Computed values

Y6IrSe3S2 (space group C2/m) by DFT (r2SCAN) → D(E_F) with spin-orbit interaction 0.41 per eV per atom
TiAgAu4 (space group Pmmm) by DFT (r2SCAN) → D(E_F) with spin-orbit interaction 0.50 per eV per atom
Fe2RhAu (space group I4/mmm) by DFT (r2SCAN) → D(E_F) with spin-orbit interaction 0.60 per eV per atom
ordered Nb3Sn0.75Ge0.25 (space group Pmmm) by DFT (r2SCAN) → D(E_F) with spin-orbit interaction 1.36 per eV per atom
Ag4HgCl7 (space group P-1) by r²SCAN+rVV10 → D(E_F) with spin-orbit interaction 0.37 per eV per atom
Ta6Si5 (space group Ibam) by DFT (r2SCAN) → D(E_F) with spin-orbit interaction 0.43 per eV per atom, cohesive energy E_c including the spin-orbit interaction 6.74 eV per atom
Sr2PtCu (space group Amm2) by DFT (r2SCAN) → D(E_F) with spin-orbit interaction 0.41 per eV per atom
CoIn2Sn (space group Cmcm) by DFT (r2SCAN) → D(E_F) with spin-orbit interaction 0.36 per eV per atom
Y2FeAu (space group P4/mmm) by DFT (r2SCAN) → D(E_F) with spin-orbit interaction 0.80 per eV per atom
BaIr2Zn3 (space group Cmcm) by DFT (r2SCAN) → D(E_F) with spin-orbit interaction 0.50 per eV per atom
CrPd14Sn (space group P4/mmm) by DFT (r2SCAN) → D(E_F) with spin-orbit interaction 1.25 per eV per atom
Li2IrSi3 (space group P63/mmc) by DFT (r2SCAN) → D(E_F) with spin-orbit interaction 0.26 per eV per atom, cohesive energy E_c including the spin-orbit interaction 4.42 eV per atom
W3CrP8 (space group Cm) by DFT (r2SCAN) → D(E_F) with spin-orbit interaction 0.18 per eV per atom, cohesive energy E_c including the spin-orbit interaction 4.80 eV per atom
Pt2AgGa (space group P4/mmm) by DFT (r2SCAN) → D(E_F) with spin-orbit interaction 0.22 per eV per atom
La4IrSn (space group P21/m) by DFT (r2SCAN) → D(E_F) with spin-orbit interaction 0.70 per eV per atom
Ta3CP (space group Cmcm) by DFT (r2SCAN) → D(E_F) with spin-orbit interaction 0.48 per eV per atom, cohesive energy E_c including the spin-orbit interaction 7.47 eV per atom